First-principles data

We ran r²SCAN-D4/SMD//B3LYP-D4 on the aqueous cleavage of the Ge-O bond of Ge(GeH3)(OH)2-OGeH3 (a cluster model of germanium's native oxide) by HF with H3O⁺ (associative route in 1 M pre-associated etchant with 3 extra explicit solvent waters) (remark: this method missed its lab check) and found that its Gibbs free energy of the product complex relative to the separated reactants at 25 °C is 0.0 kJ/mol. We ran rev-vdW-DF2 on Al(N(CH3)2)Cp adsorbed on Al/Cu-terminated θ-CuAl2(101) and found that its Bader charge on the adsorbate (net) is 0.16 e, its work-function difference between the surface with and without the adsorbate, one adsorbate per 1.41 nm² is -0.78 eV and its highest harmonic wavenumber of the adsorbate is 3139 cm-1. When the etch step (*Si)2(*SiH)Si(NH2) + HCl(g) → (*Si)2SiCl(NH2) + *SiH2 (HCl breaking the Si-Si dimer bond) on H-Si(100) surface (2×1, 1 H on each dimer atom) (simulation box with 1.18 nm² in-plane area) is calculated with rev-vdW-DF2//r²SCAN+rVV10 (remark: not checked against measurements), the relative energy of the product (separated reactants = 0) is -0.95 eV. When Zn2SnO4 (P4122) with Sb on 6.25% of the Zn sites (1.5×10²¹ cm⁻³) (periodic array of neutral dopants, site beside 4 O, at the undoped r2SCAN lattice, site symmetry 2, no spin-orbit coupling) is calculated with HSE06 on r²SCAN geometries (remark: not checked against measurements), the calculated bandgap of the undoped material is 3.226 eV. When F⁻-mediated splitting of Ge(OH)₃-OGe(OH)₃ (GeO₂ model cluster) at its Ge–O bond under aqueous conditions (no extra explicit waters, [etchant] = 1 mol/L, by an associative mechanism) is calculated with B3LYP-D4/C-PCM (remark: this method missed its lab check; the vibrations don't confirm a saddle; with so few waters the barrier may be far off), the Gibbs free energy increase at 25 °C between the two points that define the ωB97M-V barrier is 50.8 kJ/mol. When the reaction H2O → OH* + H* (dissociative adsorption) on clean anatase TiO₂(101) (simulation box cross-sectional area: 1.16 nm2) is calculated with r²SCAN+rVV10 (remark: charges from the smooth valence density), the AIM charge of the reacting Ti atom in the transition structure is 2.34 e and the AIM charge of the reacting H atom in the transition structure is 0.65 e. When the removal of one surface atom as CBr4(g) on diamond(100)-(2×1), with one H on each dimer atom, after replacing 4.0 H per nm² by Br (periodic surface cell, 1.01 nm² in area) is calculated with RPBE//r²SCAN+rVV10 (remark: not checked against measurements; an upper bound), the E_rem, lowest value among the sites found, any ligands sourced from the surface is 10.53 eV. When an N atom (bonded to 4 Ga at 1.90 to 2.00 Å; 2.3 Å from the defect's centre; 6.2 Å into the GaN from the interface at the N face (000-1) of GaN) at interstitial H (charge -1; 4.9 Å into the GaN from the interface at the N face (000-1) of GaN) in a stack of Al₂SiO₅/GaN(0001) is calculated with PBEsol ΔSCF on HSE06 geometries (remark: atoms' shifts narrowly missed their lab check; one small model of the interface), the ΔBE(N 1s) vs. the interior average of defect-free GaN is -0.53 eV, the N 1s core-level shift in the initial-state approximation, relative to the average for atoms inside the GaN in the absence of the defect is -0.49 eV and the final-state shift ΔE_fin(N 1s) relative to the defect-free GaN interior mean is -0.04 eV. We ran r²SCAN+rVV10 on the reaction Ge-S + HBr → Ge-Br + H-S of one molecule with one Ge-S bond in GeS₂ in non-crystalline form (initial state with the molecule next to one representative site: d(Ge–S) = 2.22 Å, ∠Ge–S–Ge = 106°, attacked Ge neighbors 4 S, leaving S neighbors 2 Ge) (remark: a learned potential made the glass) and found that its QTAIM charge of the attacked Ge center is 1.40 e, its atoms-in-molecules (AIM) net charge of the leaving sulfur is -0.68 e, its Bader charge of the molecule-derived Br is -0.28 e and its Bader charge on the transferred H atom is 0.20 e. When an O atom (bonded to 1 In and 2 Zn; 3.00 Å from the defect) at an O vacancy (charge 0; the missing O was bonded to 2 In, 1 Ga and 1 Zn; nearest metals In at 1.7 Å, Zn at 1.9 Å, Ga at 2.1 Å, In at 2.7 Å and Zn at 3.7 Å) in amorphous indium gallium zinc oxide with an atomic ratio of In:Ga:Zn = 2:1:3 is calculated with LAK on r²SCAN geometries (remark: such values missed their lab check; a learned potential made the glass), the nuclear quadrupole coupling constant C_Q of ¹⁷O is 4.02 MHz. When the gas-phase reaction MoO2Br2 + Si(OH)3(Si(OH)3) → MoO2(Si(OH)3)Br + SiBr(OH)3 (second reactant: a molecular model of an oxygen vacancy, which is an Si-Si bond; surface modeled: silica) is calculated with PW6B95-D3(BJ)//ωB97X-D3(BJ) (remark: not checked against measurements; a species has a lower, rearranged form), the enthalpy change from reactants to products at 298 K is 10.6 kJ/mol. We ran HSE06 ΔSCF on r²SCAN+rVV10 geometries on a C atom (in a molecule with no bond to the surface; bonded to H and 2 C; one of 5 alike) of intact adsorbed SiPh(OMe)3 on amorphous SiO₂ surface at a coverage of 4.1 Si-CH₃ groups per nm² (adsorption density 0.69 nm⁻²) (remark: not checked against measurements; one small patch, and a learned potential made the glass) and found that its core-level C 1s binding-energy shift (relative to C bonded to H and 2 C in gaseous SiPh(OMe)3, a mean over 5 such atoms) is -1.04 eV.